We ran r²SCAN+rVV10 on a 2D form of NiBr2 (#166) (N = 3 layers) and found that its E_vac − E_CBM is 4.9 eV.
In experiments on HfO2 (phase not stated), the electron affinity is 2.5 eV. When a (001)-oriented surface of baddeleyite-type HfO2 (13.2 Å thick layer) is calculated with r2SCAN meta-GGA, the E_vac − E_CBM is 3.1 eV.